Calculated properties

gas-phase ion-pair formation e⁻ + HfCl(OMe) → Hf(OMe)⁺ + Cl⁻ + e⁻ | PBE0-D3(BJ)//ωB97X-D3(BJ) (remark: not checked against measurements; the spin-orbit correction may lower a closed shell slightly too much) | thermochemical onset at 0 K: 7.73 eV
gas-phase electron-impact dissociative ionization e + W(CO)₂(NO) → W(CO)₂⁺ + NO + 2e | B2GP-PLYP-D3(BJ)//ωB97X-D3(BJ) (remark: not checked against measurements; spin-contaminated; a ground state's spin is unsure) | thermochemical onset at 0 K: 10.96 eV
gas-phase dissociative electron attachment e⁻ + Si(allyl)(OMe)3 → Si(OMe)3 + allyl⁻ | B2GP-PLYP-D3(BJ)//ωB97X-D3(BJ) (remark: not checked against measurements) | thermochemical onset at 0 K: 2.95 eV
gas-phase electron-impact dissociative ionization e + RuF(CO) → RuF⁺ + CO + 2e | CCSD(T)//ωB97X-D3(BJ) (remark: not checked against measurements) | thermochemical onset at 0 K: 10.19 eV
gas-phase dissociative electron attachment e⁻ + MeC≡CMe → CH3CC⁻ + CH3, parent molecule: 2-butyne | CCSD(T)//ωB97X-D3(BJ) (remark: not checked against measurements) | thermochemical onset at 0 K: 2.59 eV
gas-phase dissociative ionization e⁻ + AsH2(SiMe3) → AsH2 + SiMe3⁺ + 2 e⁻ | r2SCAN-D4//ωB97X-D3(BJ) (remark: not checked against measurements) | thermochemical onset at 0 K: 9.10 eV
the gas-phase dissociative electron attachment e⁻ + PH2(SiH3) → PH(SiH3)⁻ + H | PBE0-D3(BJ)//ωB97X-D3(BJ) (remark: not checked against measurements) | thermochemical onset at 0 K: 1.56 eV
gas-phase ion-pair formation e⁻ + Ti(tBu)Cl3 → Ti(tBu)Cl2⁺ + Cl⁻ + e⁻ | ωB97M-V//ωB97X-D3(BJ) (remark: not checked against measurements) | thermochemical onset at 0 K: 7.77 eV